First-principles data

| compound | system | method | remark | intrinsic-atomic-orbital (IAO) charge of Sn (ground state) [e] |
|---|---|---|---|---|
| amorphous Al2O3 on amorphous InGa3Zn2O8 | added Sn atom (bonded to 3 O at 2.07 to 2.28 Å; 0.8 Å into the amorphous InGa3Zn2O8 from the interface) at Sn on Ga's site with added H (charge 0; 1.1 Å into the amorphous InGa3Zn2O8 from the interface) in a stack | hybrid DFT (HSE06) | one small model of the interface | 1.01 |